Task: estimate the rev-vdW-DF2 result for MoSTe (P63mc, #186).
Answer: average volume per atom 21.1 Å3/atom